Computed values

* gas-phase ligand exchange between RhCl(CO)2 and SiF4 to form RhF(CO)2 and SiClF3: ωB97X-D3(BJ) Rh-Cl distance (reacting bond in the first reactant) 2.24 Å, Rh-Cl Mayer bond order (reacting bond in the first reactant) 0.84, Hirshfeld charge on the Rh in the first reactant 0.27 e, Si-F distance (reacting bond in the second reactant) 1.57 Å, Si-F Mayer bond order (reacting bond in the second reactant) 1.20, Hirshfeld charge on the Si in the second reactant 0.69 e